Simulation summary

## amorphous InGaZnO₄ surface at a coverage of 6.9 OH per nm², surface O atom (bonded to Zn and Ga, and to O of the adsorbate; 0.5 Å below the adsorbate-free surface's top heavy atom) beside adsorbed atomic O, 0.86 nm⁻² coverage
HSE06 ΔSCF on r²SCAN+rVV10 geometries results
remark: its lab check passed, but had no case like this; one small patch, and a learned potential made the glass; the surface is metastable, as it has a lower form; a bond of the surface opens
O 1s BE (vs. E_vac of the adsorbate-free surface, one-point calibration to experiment): 536.99 eV
O 1s core-level shift with respect to the substrate line: 2.45 eV

## (101) surface of α-cristobalite SiO₂ with a single-silanol density of 4.9 nm⁻², surface O atom (bonded to H and Si, and to W of the adsorbate; donating an H bond to O; level with the adsorbate-free surface's top heavy atom) beside intact adsorbed WOF4, 0.61 nm⁻² coverage
HSE06 ΔSCF on r²SCAN+rVV10 geometries results
remark: its lab check passed, but had no case like this
O 1s BE (vs. E_vac of the adsorbate-free surface, one-point calibration to experiment): 539.40 eV
O 1s core-level shift with respect to the substrate line: 1.45 eV

## hydroxylated tetragonal SrTiO3(001), SrO-ended, with 3.3 OH that bridge two Sr and 3.3 lattice OH per nm², surface O atom (bonded to 2 Ti and 4 Sr; 3.3 Å below the surface's top heavy atom; one of 12 alike)
HSE06 ΔSCF on r²SCAN+rVV10 geometries results
remark: its lab check passed, but had no case like this; the real surface's full reconstruction is left out; the surface is metastable, as it has a lower form
binding energy Eb of the oxygen 1s level with respect to the vacuum level on a scale anchored to one measured peak: 532.80 eV
O 1s core-level shift with respect to the substrate line: 0.30 eV

## amorphous Al₂O₃ surface at a coverage of 7.2 OH per nm², surface O atom (bonded to 3 Al; accepting an H bond from O; 2.9 Å below the adsorbate-free surface's top heavy atom) beside intact adsorbed InMe3, 0.90 nm⁻² coverage
HSE06 ΔSCF on r²SCAN+rVV10 geometries results
remark: its lab check passed, but had no case like this; one small patch, and a learned potential made the glass; the surface is metastable, as it has a lower form; at best metastable, as a reacted form is lower; a bond of the surface opens
O 1s BE (vs. E_vac of the adsorbate-free surface, one-point calibration to experiment): 535.99 eV
O 1s core-level shift with respect to the substrate line: 0.00 eV

## F-terminated amorphous HfO₂ (6.7 F nm⁻²), surface O atom (bonded to Hf, and to Mo of the adsorbate; 2.2 Å below the adsorbate-free surface's top heavy atom) beside reacted MoO2Cl2 (split into ClMoO2 (on Hf and O) and Cl (on Hf)), 0.84 nm⁻² coverage
HSE06 ΔSCF on r²SCAN+rVV10 geometries results
remark: its lab check passed, but had no case like this; one small patch, and a learned potential made the glass; the surface is metastable, as it has a lower form; other products may be lower
O 1s BE (vs. E_vac of the adsorbate-free surface, one-point calibration to experiment): 537.22 eV
O 1s core-level shift with respect to the substrate line: 1.60 eV

## pristine iridium (111) substrate, O atom (bonded to 2 H, and to Ir of the surface) of intact adsorbed H2O, 0.98 nm⁻² coverage
r²SCAN ΔSCF on r²SCAN+rVV10 geometries results
binding energy Eb of the oxygen 1s level with respect to the Fermi energy after calibration to one experimental line: 533.13 eV

## hydroxylated m-ZrO₂(1̄11) at a bridging OH coverage of 4.5 nm⁻², surface O atom (bonded to 3 Zr; 2.8 Å below the surface's top heavy atom; one of 3 alike)
PBEsol ΔSCF on r²SCAN+rVV10 geometries results
remark: its lab check passed, but had no case like this
binding energy Eb of the oxygen 1s level with respect to the vacuum level on a scale anchored to one measured peak: 534.36 eV
O 1s core-level shift with respect to the substrate line: -0.47 eV

## Si(111), with one CH3 on each top Si atom, O atom (in CO2; bonded to C, and to Si of the surface) of reacted CO2 (turned into C2H3O2 (with CH3 from the slab, on Si)), coverage 0.87 per nm²
r²SCAN ΔSCF on r²SCAN+rVV10 geometries results
remark: other products may be lower
O 1s BE (vs. E_vac of the adsorbate-free surface, one-point calibration to experiment): 536.63 eV

## bare RuAl(110), O atom (bonded to C and Si, and to Ru of the surface) of intact adsorbed SiMe3(OMe), coverage 1.00 per nm²
RPBE ΔSCF on r²SCAN+rVV10 geometries results
remark: its lab check passed, but had no case like this; at best metastable, as a reacted form is lower
binding energy Eb of the oxygen 1s level with respect to the Fermi energy after calibration to one experimental line: 532.62 eV

## pristine ruthenium (0001) substrate, O atom (in OH; bonded to H, and to 3 Ru of the surface) of the adsorbed product of the step H2O → OH* + H* (H2O dissociates at a bond to H), 0.99 nm⁻² coverage
r²SCAN ΔSCF on r²SCAN+rVV10 geometries results
remark: the product may have lower forms
binding energy Eb of the oxygen 1s level with respect to the Fermi energy after calibration to one experimental line: 531.43 eV